Calculated properties

Within transition-state theory on rev-vdW-DF2//r2SCAN+rVV10, the reaction O-H* + HfI4 → O-HfI3* + HI at a full inhibitor layer of bis(dimethylamino)dimethylsilane (bound by SiMe2(NMe2)2 + H* → SiC4H12N* + C2H7N; 1.7 per nm²) on a-HfO2 (6.7 OH/nm²) (1.19 nm² periodic slab, gas held at 10 Pa) (remark: not checked against measurements; an unconfirmed saddle; includes a rearrangement of the surface; one patch of a glass that a learned potential made; other bonds change too; with estimated vibrations) is found to have a log10 of the net turnover frequency in s⁻¹ at 150 °C, neglecting competing reactions of 3.9, a log10 of the net turnover frequency in s⁻¹ at 250 °C, neglecting competing reactions of 3.3 and a log10 of the net turnover frequency in s⁻¹ at 350 °C, neglecting competing reactions of 2.4.
Within transition-state theory on rev-vdW-DF2//r2SCAN+rVV10, the reaction AsH3 → AsH2* + H* (opening one of the surface's Si-O bonds) on dehydrated amorphous SiO2 with 1.4 free OH groups per nm² and strained, exposed Si atoms (1.45 nm² periodic slab, gas held at 10 Pa) (remark: this method missed its lab check on sticking probabilities; one patch of a glass that a learned potential made; the product can fall back, so it assumes a further step that takes 1 s; the slab has a lower form; with estimated vibrations) is found to have a log10 of the net turnover frequency in s⁻¹ at 150 °C, neglecting competing reactions of -9.6, a log10 of the net turnover frequency in s⁻¹ at 250 °C, neglecting competing reactions of -7.8, a log10 of the net turnover frequency in s⁻¹ at 350 °C, neglecting competing reactions of -7.8 and a log10 of the net turnover frequency in s⁻¹ at 450 °C, neglecting competing reactions of -8.2.